* orthorhombic ordered HgS₀.₇₅Se₀.₂₅ (No. 38): PBE+D3(BJ) computed band gap 0.00 eV